Simulation summary

| formula | case | method | remark | result |
|---|---|---|---|---|
| amorphous In-Ga-Zn oxide (In:Ga:Zn = 1:1:2) | O atom (neighbours Zn at 1.92 Å (which has 4 O), Zn at 1.97 Å (4 O), Zn at 2.01 Å (4 O), In at 2.29 Å (6 O)), defect-free, quenched sample 6, 1 eV broadening, energy scale calibrated to ZnO's measured peak | LAK with a full core hole on r²SCAN geometries | not checked against measurements; a learned potential made the glass | O K-edge XAS peak cross-section (1st of 2 peaks) 1.03 Mb; cross section at the 2nd of 2 maxima in the O K-edge NEXAFS 0.66 Mb |
| wurtzite-type Zn0.67Mg0.33O containing La at 4.17% of cation sites and charge-balancing cation vacancies at 2.08% of cation sites | zero stress, one Zn29Mg16La2O48 special quasirandom structure (SQS), single-domain | DFT (PBEsol) | not checked against measurements | elastic stiffness coefficient c11 (Voigt notation) 170 GPa; elastic stiffness coefficient c12 (Voigt notation) 99 GPa; elastic stiffness coefficient c13 (Voigt notation) 89 GPa; elastic stiffness coefficient c33 (Voigt notation) 160 GPa; elastic stiffness coefficient c44 (Voigt notation) 38 GPa |